| Formula | Space group | Functional | Result |
|---|---|---|---|
| MgGaRhO4 | P4122 | r²SCAN | distance to the convex hull 0.0 meV per atom; cohesive energy 5.01 eV atom⁻¹; theoretical density 5.92 g/cc |
| LiMn2P3O10 | P21/m | r2SCAN+U | distance to the convex hull 0.0 meV per atom; theoretical density 3.35 g/cc |